Si(111) with a single hydrogen atom chemisorbed on each first-layer silicon atom, etch step (*Si)3Si• + CH2F2(g) → (*Si)3SiF + CH2F(g) (the dangling bond taking F from CH2F2), 1.15 nm² cell / r²SCAN+rVV10 (remark: its k-points omit Γ, so the gap may be too wide) / calculated energy gap Eg of the thin slab with its surface states prior to the reaction: 1.11 eV / calculated thin-slab band gap including surface states at the transition state: 0.61 eV / calculated Eg (thin slab with surface states, after the step, any gaseous product desorbed): 1.42 eV
Ir in Fm-3m, substitutional Al (Ir site) at the 1/2⟨110⟩ dislocation of edge character, Burgers vector 1/2⟨110⟩, line along ⟨112⟩, glide plane (111), one defect per 9.4 Å of line / RPBE on PBEsol geometries (remark: the same calculation in r2SCAN missed its lab check in other metals) / dislocation binding energy Eb (Eb > 0 means attraction): 0.45 eV
cubic rocksalt (B1) Al0.67Sc0.33N with 16.7% gallium substitution on the cation sublattice, stress-free, one quasi-random Al24Sc16Ga8N48 cell / r²SCAN+rVV10 / cell volume per cation: 19.04 Å3
wurtzite GaN, complex of P on the N site and a N vacancy, charge 0, spin 1/2, about Cs symmetry, nucleus: Ga with 2 N at 1.96 Å, 1 P at 2.26 Å and 1 Ga at 2.65 Å, 3.15 Å from the atom with the most spin / r²SCAN on HSE06 geometries / nuclear quadrupole coupling constant (NQCC) of gallium-69: 14.3 MHz / Voronoi spin population of the atom: 0.139 electrons
clean TiN(100) slab, surface Ti atom (bonded to 5 N, and to C of the adsorbate; 0.1 Å below the adsorbate-free surface's top heavy atom) beside intact adsorbed (benzene)(1,3-cyclohexadiene)ruthenium, coverage 0.86 per nm² / RPBE ΔSCF on r²SCAN+rVV10 geometries (remark: its lab check passed, but had no case like this; partly dissociated, with a bond stretched by over 18%; its calibration, in a metal, may not carry over) / Fermi-referenced Ti 2p3/2 XPS binding energy calibrated to a single measured peak: 454.80 eV
α-cristobalite SiO2(101) with 4.9 single silanols per nm², band of the antisymmetric N-H stretch of NH2 bonded to Hf and N (one mode per cell) at the reacting site after the step O-HfCl3* + N2H4 → O-HfCl2(NHNH2)* + HCl (earlier: HfCl4 binds at O-H and loses Cl as HCl), 1.6 nm² cell / r²SCAN+rVV10 (remark: the product may have lower forms) / mean internuclear distance r of the bonds taking part in the stretch: 1.015 Å / Cartesian spring constant between the bonded atoms along the internuclear axis: 40.3 eV/Å²
amorphous InGaZnO4 of low density (5.24 g/cm³), O atom (bonded to 1 In, 1 Ga and 1 Zn; 3.20 Å from the defect) at interstitial H (charge -1; as H on metal; nearest metals Ga at 1.6 Å, In at 2.7 Å, Ga at 2.7 Å, Ga at 2.9 Å and Zn at 2.9 Å) / LAK on r²SCAN geometries (remark: such values missed their lab check; a learned potential made the glass; usually not the lowest form at this charge) / ¹⁷O C_Q: 5.18 MHz
additional rhodium atom in the amorphous TaC matrix, relaxed from the largest voids, mean over sites / r²SCAN (remark: this method missed its lab check; a learned potential made the glass; the glass settled further at some sites; other atoms move most in some hops; single hops understate the barrier to diffusion) / minimum migration energy for one hop: 1.82 eV / solution energy at the saddle point of the lowest-barrier hop, relative to bulk Rh: 0.84 eV
a single W adatom on Ta(110) with Co in a quarter of its top layer / GGA-PBEsol (remark: the same calculation in r2SCAN+rVV10 missed its lab check on metal adatoms; the added element's arrangement is assumed; one such structure, met by chance) / adsorption energy relative to the gas-phase atom after incorporation into or restructuring of the surface: -8.497 eV
Si dangling bond (back-bonded to two Ge and one Si) near the HfO2/SiO2/Si0.75Ge0.25(001) interface with Si0.75Ge0.25 strained to Si, 0.6 Å into the Si0.75Ge0.25 from interface 4, the lower (001) face of Si0.75Ge0.25 against SiO2, total charge +1, reaction: Si-H → bare Si + H in a nearby bond / HISS (remark: one path at one site in one model; the same calculation in HSE06 missed its lab check) / energy of the transition state relative to the neutral passivated site alone and a hole at the valence edge of Si0.75Ge0.25: 2.64 eV / energy of the final state relative to the neutral passivated site alone and a hole at the valence edge of Si0.75Ge0.25: 1.80 eV
loss of one H atom from adsorbed CH2CHC(C)O to the Mo(321) surface, leaving CHCHC(C)O* and H* / rev-vdW-DF2 (remark: this method missed its lab check) / forward barrier Ea,fwd, referenced to the adsorbed reactant: 0.32 eV
dissociative electron ionisation of an isolated TaF5(AsH3) molecule into TaF4(AsH3)⁺, atomic fluorine and 2 outgoing electrons / r²SCAN-D4//ωB97X-D3(BJ) (remark: not checked against measurements) / thermodynamic energy threshold E_thr at 0 K: 12.81 eV
dissociative (e,2e) reaction of gas-phase CFClBrI leading to neutral CFClI and the Br⁺ ion / PBE0-D3(BJ)//ωB97X-D3(BJ) / thermodynamic energy threshold E_thr at 0 K: 14.15 eV
Sb substituting for Si at the Σ3 (111)[1-10] symmetric tilt boundary in fluorite NiSi2, substituting on the most open Si site, one solute atom per 0.88 nm² / r²SCAN (remark: not checked against measurements) / solute segregation energy, referenced to a substitutional site in bulk NiSi2 (negative values favour segregation): -1.89 eV
the gas-phase reaction W(C2Me2)(CO)5 → W(CO)5 + butyne, C2Me2: 2-butyne, butyne: 2-butyne / ωB97M-V//PBE0-D3(BJ) (remark: this method missed its lab check) / bond dissociation enthalpy at 298 K: 131.3 kJ mol⁻¹ / ΔG (298 K, 1 bar): 84 kJ mol⁻¹ / ΔG (500 K, 1 bar): 51 kJ mol⁻¹ / ΔG (700 K, 1 bar): 19 kJ mol⁻¹
zincblende Al0.75Sc0.25N with 18.8% Ge and 6.25% charge-compensating vacancies on the cation sublattice, stress-free, one quasi-random Al24Sc12Ge9N48 cell / r²SCAN+rVV10 (remark: not checked against measurements) / total energy difference with respect to the wurtzite phase: 63.5 meV per formula unit